{"compound": "InGaZnO4 quenched into the amorphous state at 3 K ps⁻¹", "system": "O atom (of a hydroxyl; neighbours Zn at 2.00 Å (which has 5 O), Zn at 2.05 Å (4 O), In at 2.21 Å (5 O); H at 1.001 Å; 1.0 Å from the defect) at interstitial H (charge +1; as a hydroxyl; nearest metals Zn at 2.4 Å, Zn at 2.4 Å, In at 2.5 Å, Ga at 2.6 Å and Ga at 2.9 Å)", "method": "LAK with a full core hole on r2SCAN geometries", "remark": "such values missed their lab check; a learned potential made the glass; includes a lasting rearrangement of the glass", "shift of the onset of the O K-edge absorption (relative to the same atom without the defect) [eV]": 1.96, "shift of the centroid of the O K-edge absorption (relative to the same atom without the defect) [eV]": 1.15}
{"compound": "amorphous gallium zinc oxide with an atomic Ga:Zn ratio of 1:2", "system": "O atom (of a hydroxyl; neighbours Ga at 2.04 Å (which has 5 O), Zn at 2.08 Å (4 O); H at 0.979 Å; 0.98 Å from the defect) at interstitial H (charge +1; as a hydroxyl; nearest metals Ga at 2.4 Å, Zn at 2.5 Å, Zn at 2.6 Å, Zn at 2.8 Å and Ga at 2.9 Å)", "method": "r2SCAN with half a core hole", "remark": "such values missed their lab check; a learned potential made the glass; includes a lasting rearrangement of the glass", "shift of the onset of the O K-edge absorption (relative to the same atom without the defect) [eV]": 1.21, "shift of the centroid of the O K-edge absorption (relative to the same atom without the defect) [eV]": 0.64}
{"compound": "amorphous indium gallium oxide with an atomic In:Ga ratio of 1:1", "system": "O atom (neighbours Ga at 2.00 Å (which has 4 O), In at 2.15 Å (5 O), In at 2.24 Å (6 O), In at 2.39 Å (6 O); 2.19 Å from the defect) at an O vacancy (charge +2; the missing O was bonded to 1 In and 3 Ga; nearest metals Ga at 2.2 Å, Ga at 2.3 Å, Ga at 2.3 Å, In at 2.7 Å and Ga at 3.0 Å)", "method": "LAK with a full core hole on r2SCAN geometries", "remark": "such values missed their lab check; a learned potential made the glass", "shift of the onset of the O K-edge absorption (relative to the same atom without the defect) [eV]": 0.19, "shift of the centroid of the O K-edge absorption (relative to the same atom without the defect) [eV]": -0.02}
{"compound": "amorphous indium gallium oxide with an atomic In:Ga ratio of 1:5", "system": "O atom (neighbours Ga at 1.84 Å (which has 4 O), Ga at 1.84 Å (4 O), Ga at 1.96 Å (5 O); 2.37 Å from the defect) at an O vacancy (charge +2; the missing O was bonded to 3 Ga; nearest metals Ga at 2.1 Å, Ga at 2.3 Å, Ga at 2.7 Å, Ga at 2.7 Å and Ga at 3.8 Å)", "method": "r2SCAN with a full core hole", "remark": "such values missed their lab check; a learned potential made the glass", "shift of the onset of the O K-edge absorption (relative to the same atom without the defect) [eV]": 0.43, "shift of the centroid of the O K-edge absorption (relative to the same atom without the defect) [eV]": 0.26}
{"compound": "non-crystalline In–Ga–Zn oxide with [In]:[Ga]:[Zn] = 1:2:1", "system": "O atom (of a hydroxyl; neighbours Ga at 1.88 Å (which has 4 O), In at 2.21 Å (6 O); H at 1.000 Å; 1.0 Å from the defect) at interstitial H (charge +1; as a hydroxyl; nearest metals Ga at 2.3 Å, In at 2.6 Å, Ga at 2.8 Å, Ga at 2.8 Å and Ga at 2.9 Å)", "method": "r2SCAN with a full core hole", "remark": "such values missed their lab check; a learned potential made the glass", "shift of the onset of the O K-edge absorption (relative to the same atom without the defect) [eV]": 2.05, "shift of the centroid of the O K-edge absorption (relative to the same atom without the defect) [eV]": 1.23}
{"compound": "amorphous gallium zinc oxide with an atomic Ga:Zn ratio of 1:5", "system": "O atom (neighbours Ga at 1.87 Å (which has 4 O), Zn at 1.91 Å (3 O), Zn at 2.07 Å (4 O), Zn at 2.10 Å (4 O); 2.84 Å from the defect) at an O vacancy (charge +2; the missing O was bonded to 4 Zn; nearest metals Zn at 1.9 Å, Zn at 2.4 Å, Zn at 2.7 Å, Zn at 2.8 Å and Ga at 3.1 Å)", "method": "LAK with a full core hole on r2SCAN geometries", "remark": "such values missed their lab check; a learned potential made the glass; includes a lasting rearrangement of the glass", "shift of the onset of the O K-edge absorption (relative to the same atom without the defect) [eV]": -0.29, "shift of the centroid of the O K-edge absorption (relative to the same atom without the defect) [eV]": 0.25}
{"compound": "amorphous indium gallium oxide with an atomic In:Ga ratio of 1:2", "system": "O atom (neighbours Ga at 1.88 Å (which has 4 O), Ga at 1.88 Å (5 O), In at 2.20 Å (5 O); 2.26 Å from the defect) at an O vacancy (charge +2; the missing O was bonded to 2 In and 2 Ga; nearest metals In at 2.0 Å, Ga at 2.3 Å, Ga at 2.4 Å, In at 2.5 Å and In at 3.5 Å)", "method": "LAK with a full core hole on r2SCAN geometries", "remark": "such values missed their lab check; a learned potential made the glass", "shift of the onset of the O K-edge absorption (relative to the same atom without the defect) [eV]": -0.29, "shift of the centroid of the O K-edge absorption (relative to the same atom without the defect) [eV]": 0.20}
{"compound": "amorphous gallium zinc oxide with an atomic Ga:Zn ratio of 2:1", "system": "O atom (neighbours Ga at 1.93 Å (which has 4 O), Ga at 2.01 Å (4 O), Zn at 2.10 Å (4 O), Zn at 2.12 Å (4 O); 2.54 Å from the defect) at an O vacancy (charge +2; the missing O was bonded to 2 Ga and 1 Zn; nearest metals Ga at 2.0 Å, Ga at 2.4 Å, Zn at 2.9 Å, Ga at 3.0 Å and Zn at 3.7 Å)", "method": "r2SCAN with half a core hole", "remark": "such values missed their lab check; a learned potential made the glass; includes a lasting rearrangement of the glass", "shift of the onset of the O K-edge absorption (relative to the same atom without the defect) [eV]": 0.35, "shift of the centroid of the O K-edge absorption (relative to the same atom without the defect) [eV]": -0.25}
{"compound": "non-crystalline In–Ga–Zn oxide with [In]:[Ga]:[Zn] = 3:2:1", "system": "O atom (of a hydroxyl; neighbours Ga at 1.95 Å (which has 4 O), In at 2.20 Å (5 O), In at 2.35 Å (6 O); H at 0.990 Å; 0.99 Å from the defect) at interstitial H (charge +1; as a hydroxyl; nearest metals Ga at 2.4 Å, In at 2.5 Å, In at 2.8 Å, In at 2.9 Å and In at 3.0 Å)", "method": "r2SCAN with half a core hole", "remark": "such values missed their lab check; a learned potential made the glass", "shift of the onset of the O K-edge absorption (relative to the same atom without the defect) [eV]": 1.97, "shift of the centroid of the O K-edge absorption (relative to the same atom without the defect) [eV]": 1.40}